Calculations on the recoil ejection of HfF from the surface of amorphous HfO2 with 6.7 OH per nm², then modified (OH replaced by F: 0.8 per nm²) (individual trajectory after a 15.4 eV surface-normal kick toward the vacuum on HfF as a whole, linked to the slab by 6 Hf–O bonds, its Hf located 1.67 Å below the uppermost atom, 1.19 nm² cell at 0 K) with r2SCAN molecular dynamics (remark: may be off, as the trajectory didn't conserve energy well; the fragment may still share charge with the slab where its flight was stopped; a learned potential made the glass) yield a Δz(HfF, t = 13.3 fs) of 0.500 Å, a Δz(HfF, t = 28.3 fs) of 1.02 Å, a Δz(HfF, t = 44.8 fs) of 1.52 Å, a Δz(HfF, t = 64.3 fs) of 2.04 Å, a Δz(HfF, t = 82.3 fs) of 2.51 Å and a Δz(HfF, t = 107.8 fs) of 3.02 Å.